Task: estimate the transition-state theory on HSE06-D3(BJ)//r2SCAN+rVV10 result for the reaction [C5H7O2]* + Mo(NMe2)4 → NMe2* + [C5H7O2]Mo(NMe2)3 (Mo(NMe2)4 = tetrakis(dimethylamido)molybdenum) at a full inhibitor layer of acetylacetone (enol) (bound by Hacac + NH2* → C5H7O2* + NH3; 3.4 per nm²), less one molecule per cell, on amorphous Si₃N₄ with 4.3 NH₂ and 4.3 NH per 100 Å² of surface (1.16 nm² cell, gas at 10 Pa) (remark: not checked against measurements; from a constrained structure, not a true saddle; its edge-sharing tetrahedra may be unusually reactive; one patch of a glass that a learned potential made; the final products' energy is unknown; the slab has a lower form; with estimated vibrations).
Answer: log10 of the net rate per site in s⁻¹, ignoring competing reactions (150 °C) -47.7, log10 of the net rate per site in s⁻¹, ignoring competing reactions (250 °C) -39.1 and log10 of the net rate per site in s⁻¹, ignoring competing reactions (350 °C) -33.2

Task: estimate the DFT (r2SCAN) result for a Ga atom (neighbours O at 1.94, 1.95, 2.00 and 2.00 Å; H at 1.69 Å; nearest metal Zn at 2.91 Å; 1.69 Å from the defect) at an O vacancy holding two H (charge +2; as one H on metal and a hydroxyl; the missing O was bonded to 2 Ga and 1 Zn; nearest metals Ga at 1.9 Å, Ga at 1.9 Å, Zn at 2.6 Å, In at 3.6 Å and Ga at 3.8 Å) in reduced-density amorphous InGaZnO₄ (ρ = 5.24 g cm⁻³) (remark: not checked against measurements; a learned potential made the glass; without the cell's charged background, about 0.2 eV higher per unit of positive charge; with the core hole its sign may differ).
Answer: initial-state Ga 1s binding-energy shift (relative to its element's mean in the defect-free film) 0.70 eV and initial-state Ga 1s binding-energy shift (relative to the same atom without the defect) 0.25 eV

Q: What does ωB97M-V/SMD//B3LYP-D4 with no outer waters give for the aqueous conversion of [Al(HCO3)(OH)(H2O)4]⁺ (octahedral, singlet, ligand bound by 1 O, protonated at O) to [Al(CO3)(H2O)4]⁺ (octahedral, singlet, ligand bound by 2 O) (balanced by liquid water; ligand, in any protonation state: carbonate) (remark: not checked against measurements)?
A: The standard Gibbs energy change at 25 °C is 12.4 kJ/mol.

Q: What does r2SCAN with a full core hole give for an O atom (neighbours In at 2.04 Å (which has 4 O), In at 2.08 Å (6 O), In at 2.15 Å (5 O); 2.31 Å from the defect) at an O vacancy (charge 0; the missing O was bonded to 4 In; nearest metals In at 1.8 Å, In at 2.0 Å, In at 2.6 Å, In at 3.0 Å and In at 3.7 Å) in In₂O₃ (amorphous) (1 eV broadening, energy scale calibrated to ZnO's measured peak) (remark: not checked against measurements; a learned potential made the glass; it may ionize in a larger cell)?
A: The peak cross-section of the O K-edge absorption (1st of 4 peaks) is 0.84 Mb, the peak cross-section of the O K-edge absorption (2nd of 4 peaks) is 0.78 Mb, the peak cross-section of the O K-edge absorption (3rd of 4 peaks) is 0.74 Mb and the peak cross-section of the O K-edge absorption (4th of 4 peaks) is 0.62 Mb.

Task: estimate the ωB97M-V//ωB97X-D3(BJ) result for the breakup of the free negative ion GaHBr⁻ into GaBr⁻ and H fragments (remark: not checked against measurements).
Answer: dissociation energy at 0 K 2.75 eV

Task: estimate the HSE06 on r2SCAN geometries result for a Ga atom (bonded to 5 O; 3.72 Å from the defect) at interstitial H (charge -1; as a hydroxyl; nearest metals Ga at 2.4 Å, In at 2.5 Å, Ga at 3.0 Å, In at 3.3 Å and Ga at 3.3 Å) in amorphous oxide with a metal composition of In:Ga:Zn = 1:2:1 (remark: such values missed their lab check; a learned potential made the glass; metals trap two of the electrons, and in HSE06 such forms are almost never as stable as charge +1; includes a lasting rearrangement of the glass).
Answer: quadrupole coupling C_Q of ⁷¹Ga -22.6 MHz

Q: What does RPBE//r2SCAN+rVV10 give for the etch step (*O)2TiF2 + H2O(g) → (*O)TiF2(OH) + *OH (H2O breaking the Ti-O back bond; once the site has reacted with 1 HF; Ti in place of the reacting Si atom; the site also has a dative bond to *OH) on SiO₂(101) surface in the α-cristobalite phase with a silanol number of 4.9 OH/nm² (single silanols) (1.63 nm² cell) (remark: r2SCAN+rVV10 missed its lab check on barriers)?
A: The activation barrier (from the adsorbed state) is 0.92 eV, the transition-state energy (relative to the separated reactants) is 0.82 eV and the reverse barrier is 0.41 eV.

Q: What does rev-vdW-DF2//r2SCAN+rVV10 give for the removal of one surface atom as Al(g) on initially unpassivated aluminum (111) surface with fluorine adsorbed to an areal density of 29.0 atoms/nm² (0.83 nm² cell) (remark: not checked against measurements; a rebuilt layer, which a real surface needn't reach; an upper bound)?
A: The removal energy (at the easiest site found, with any ligands taken from the surface) is 5.74 eV.

Task: estimate the r2SCAN-D4/SMD//B3LYP-D4 result for the aqueous reaction H2O2 + SiCl(SiH3)3 → HCl + Si(OOH)(SiH3)3 (undissociated molecules at 1 mol/L in pure water, no explicit solvent) (remark: checked against only a few measurements).
Answer: Gibbs energy of reaction at 25 °C 31.9 kJ/mol

Q: What does ωB97M-V//ωB97X-D3(BJ) give for the gas-phase dissociative electron attachment e⁻ + AlCl3(NMe3) → AlCl3⁻ + NMe3 (remark: not checked against measurements)?
A: The thermochemical threshold energy at 0 K is 0.65 eV.

Q: What does RPBE//rev-vdW-DF2 give for Ru(cyclo[CH2CHCHCHCHCH]) adsorbed on Ru(0001) precovered with 9.8 O per nm² (1.02 nm² cell) (remark: the same calculation in rev-vdW-DF2 missed its lab check on clean surfaces)?
A: The formation energy (against Ru(s), CH4(g) and H2(g)) is 7.95 eV.

Q: What does transition-state theory on rev-vdW-DF2//r2SCAN+rVV10 (no better than guessing on published processes) give for the initial uptake of tetrakis(tert-butoxo)hafnium after the inhibitor acetylacetone (enol) (100 Pa; a layer with a one-molecule gap in each cell wherever it stays) on clean (0001) surface of ruthenium in comparison with amorphous HfO₂ bearing 6.7 OH per square nanometer (precursor at 10 Pa) (remark: this method missed its lab check on sticking probabilities; first steps on ideal surfaces, not a film's selectivity; one patch of a glass that a learned potential made; this approach missed its lab check on selectivity; uptake on HfO2 is rough; uptake on Ru(0001) may be too high)?
A: The log10 of the uptake rate on Ru(0001) over that on HfO2 (150 °C) is 20.5 and the log10 of the uptake rate on Ru(0001) over that on HfO2 (250 °C) is 17.1.

Q: What does r2SCAN+rVV10 give for one Rh atom on free-standing monolayer 1T-TiS2 with one S vacancy in the upper face (at the transition state for passing through) (remark: the spin state depends on the k-mesh)?
A: The Hirshfeld moment of Rh is 0.00 μB and the net spin moment is 0 μB.

Q: What does ωB97M-V//ωB97X-D3(BJ) give for the gas-phase dissociation ZnEt(OEt)⁺ → ZnEt + OEt⁺ (rearranged) (remark: not checked against measurements)?
A: The dissociation energy at 0 K is 1.11 eV.

Q: What does PBE0-D3(BJ)/SMD//B3LYP-D4 give for the reaction of Si(OH)₃-NH₂ (SiN cluster model) with liquid water to break the Si-N bond (3 further explicit waters, in pure water, associative path) (remark: this method missed its lab check)?
A: The Gibbs energy of the reactant complex relative to the separated reactants (25 °C) is 2.7 kJ/mol, the Gibbs energy of the first transition state relative to the separated reactants (Si-O forms and 2 H transfers, 25 °C) is 47.2 kJ/mol, the Gibbs energy of the intermediate relative to the separated reactants (adduct, 25 °C) is -7.2 kJ/mol, the Gibbs energy of the second transition state relative to the separated reactants (Si-N breaks, 25 °C) is 7.7 kJ/mol and the Gibbs energy of the product complex relative to the separated reactants (25 °C) is -45.4 kJ/mol.

Task: estimate the ωB97M-V//ωB97X-D3(BJ) result for the gas-phase dissociative ionization e⁻ + Zr(MeCp)Me → ZrMe + MeCp⁺ + 2 e⁻ (remark: not checked against measurements; a ground state's spin is unsure).
Answer: thermochemical threshold energy at 0 K 12.43 eV

Task: estimate the hybrid DFT (HSE06) result for the nitrogen interstitial (Nᵢ) in polar orthorhombic zirconium oxide.
Answer: distance from the N atom to its nearest neighbour, O (charge +3) 1.40 Å, distance from the N atom to its nearest neighbour, O (charge +1) 1.39 Å, distance from the N atom to its nearest neighbour, O (charge 0) 1.32 Å, distance from the N atom to its nearest neighbour, O (charge -1) 1.44 Å and distance from the N atom to its nearest neighbour, Zr (charge -3) 2.05 Å

Q: What does RPBE give for near-interfacial V_O in an amorphous HfO₂/InGaZnO₄ bilayer, both layers amorphous (0.1 Å into the amorphous InGaZnO4 from interface 2, total charge 0, reaction: the O vacancy + H2 → 2 H on its cations) (remark: one path at one site in one model; not checked against measurements)?
A: The reverse barrier is 0.19 eV.

Q: What does r2SCAN+rVV10 give for the reaction GaCH3(g) + H* → GaH(CH3)* (insertion in a surface bond) at a surface P atom on H-covered InP(001)-2×2 (one H on each dimer, 1.39 nm² cell)?
A: The Ga-P distance at the transition state (a bond that the reaction forms) is 3.21 Å, the Ga-H distance at the transition state (a bond that the reaction forms) is 1.75 Å, the P-H distance at the transition state (a bond that the reaction breaks) is 1.74 Å and the lower bound on the transition state's imaginary frequency is 493 cm-1.

Q: What does r2SCAN-D4//ωB97X-D3(BJ) give for the gas-phase dissociation Mg(iPr-amd) → Mg + iPr-amd (iPr-amd: N,N'-diisopropylacetamidinato) (remark: not checked against measurements)?
A: The bond dissociation energy at 0 K is 2.64 eV.

Task: estimate the scalar-relativistic r2SCAN result for an isolated pair of neutral Li and Ag atoms (lowest electronic state found).
Answer: highest occupied orbital energy (0.35 Å apart) -4.03 eV, highest occupied orbital energy (0.4 Å apart) -4.04 eV, highest occupied orbital energy (0.45 Å apart) -4.03 eV, highest occupied orbital energy (0.5 Å apart) -4.00 eV, highest occupied orbital energy (0.6 Å apart) -3.92 eV and highest occupied orbital energy (0.7 Å apart) -3.75 eV

Task: estimate the PBEsol + Boltzmann transport with electron-phonon scattering result for cubic Lu1 Tl3 (Pm-3m, #221) (remark: the same calculation in r2SCAN missed its lab check on Hall coefficients for a constant mean free path).
Answer: ordinary weak-field Hall coefficient at 295 K (negative if electron-like) -2.41 ×10⁻¹⁰ m³/C and phonon-limited Hall mobility at 295 K 15 cm²/(V s)

Q: What does rev-vdW-DF2 give for cyclo[CCCH₂CHCHCHCHCH₂]* + * → cyclo[CCCH₂CHCHCHCHCH]* + H* on IrAl(110) (Al/Ir-terminated)?
A: The C-H distance in the transition state (breaking bond) is 1.53 Å, the magnitude of the transition state's imaginary frequency (rigid slab) is 864 cm-1, the net Bader charge on the adsorbate in the transition state is -1.20 e and the zero-point correction to the forward barrier is -0.19 eV.

Task: estimate the PBEsol + defect scattering theory result for off-center H on the Ir site in cubic iridium (Fm-3m, #225).
Answer: residual resistivity in the dilute limit 4.23 μΩ cm per at.%

Q: What does transition-state theory on PBEsol give for a lone rhodium adatom at a B step on Rh(111) whose edge has zinc in every second site (remark: the same calculation in r2SCAN+rVV10 missed its lab check on barriers; the adatom is metastable, as it's lower once it enters or rearranges the surface; the added element's arrangement is assumed)?
A: The rate per path of descending the step by a hop (25 °C) is 1.3e-05 s⁻¹, the rate per path of descending the step by a hop (100 °C) is 0.036 s⁻¹, the rate per path of descending the step by a hop (250 °C) is 310 s⁻¹ and the rate per path of descending the step by a hop (400 °C) is 46000 s⁻¹.

Task: estimate the rev-vdW-DF2 on r2SCAN+rVV10 geometries result for single W atom on free-standing ML 1T-PtS₂ with a top-bottom S vacancy pair at the shortest possible separation (remark: not checked against measurements; the empty opening is metastable; a lower state that displaces an atom of the sheet isn't counted).
Answer: barrier to pass through the sheet from its deepest site 0.42 eV

Task: estimate the DFT (r2SCAN) result for an O atom (bonded to 3 Ga; 3.51 Å from the defect) at interstitial H (charge -1; as a hydroxyl; nearest metals Zn at 2.4 Å, Zn at 2.5 Å, Zn at 2.6 Å, Ga at 2.6 Å and Zn at 3.0 Å) in amorphous oxide with a metal composition of In:Ga:Zn = 1:3:6 (remark: not checked against measurements; a learned potential made the glass; metals trap two of the electrons, and in HSE06 such forms are almost never as stable as charge +1; includes a lasting rearrangement of the glass; without the cell's charged background, about 0.2 eV higher per unit of positive charge; with the core hole its sign may differ).
Answer: initial-state O 1s binding-energy shift (relative to its element's mean in the defect-free film) 0.68 eV and initial-state O 1s binding-energy shift (relative to the same atom without the defect) 0.08 eV

Task: estimate the ωB97M-V//ωB97X-D3(BJ) result for the gas-phase ion-pair formation e⁻ + GeCl2Br2 → GeCl2Br⁺ + Br⁻ + e⁻ (remark: not checked against measurements).
Answer: thermochemical threshold energy at 0 K 8.18 eV

Q: What does HSE06 at r2SCAN's lattice give for a hydrogen–tin defect pair (Hᵢ–Sn_Ga) in monoclinic gallia (charge 0, at a 6-fold site of Ga, Cs symmetry)?
A: The mean distance from H to 2 Ga neighbours (for the defect's H) is 1.704 Å.

Task: estimate the HSE06 on r2SCAN geometries result for an O atom (bonded to 1 In and 3 Zn; 3.05 Å from the defect) at an O vacancy holding one H (charge -1; as H on metal; the missing O was bonded to 2 In, 1 Ga and 1 Zn; nearest metals Ga at 2.0 Å, In at 2.2 Å, In at 2.2 Å, Zn at 2.3 Å and In at 3.4 Å) in amorphous oxide with a metal composition of In:Ga:Zn = 5:1:3 (remark: such values missed their lab check; a learned potential made the glass; it may ionize in a larger cell; metals trap two of the electrons, and in HSE06 such forms are almost never as stable as charge +1).
Answer: quadrupole coupling C_Q of ¹⁷O 5.80 MHz

Q: What does B2GP-PLYP-D3(BJ)//ωB97X-D3(BJ) give for the I⁻ + RuO₂⁺ ion-pair channel of gas-phase RuO₂I under electron impact (remark: not checked against measurements)?
A: The thermochemical threshold energy at 0 K is 9.69 eV.

Task: estimate the ωB97M-V//ωB97X-D3(BJ) result for the gas-phase dissociation nPrCHO → CH2CHO + C2H5 (parent molecule: butanal) (remark: not checked against measurements).
Answer: bond dissociation energy at 0 K 3.45 eV